Calculated properties

With vdW-DF3-opt2, we obtain for CsRbH2I4 in I422 a calculated band gap E_g of 3.7 eV.
With evGW@r²SCAN, we obtain for KBrI2 in P63/mmc a calculated direct band gap of 4.704 eV.
With PET-OMAD-S (machine-learned potential), we obtain for Ba2Ca6Zn3Ag in I4mm a ΔH_f of -0.1 eV/atom.
With r2SCAN meta-GGA, we obtain for CrGa in P213 (remark: not the ground state; doubtful; without LO-TO splitting) a maximum zone-center phonon frequency (no LO-TO splitting) of 333 cm^-1.
Calculations on Mn3ZnC in Pm-3m with HSE06 hybrid DFT yield a mean atomic volume of 13 Å³/atom.
With r2SCAN meta-GGA, we obtain for Sr4Sc4In3Ga in I4mm ([110] axis strained uniaxially by -1%) a mean atomic volume of 31 Å³/atom.
Calculations on SrCu3 in R-3m with r2SCAN meta-GGA yield an electrical resistivity at 300 K of 9 μΩ·cm.
Calculations on RbCdSbCl6 in P312 with r2SCAN meta-GGA yield a calculated band gap E_g of 3.8 eV.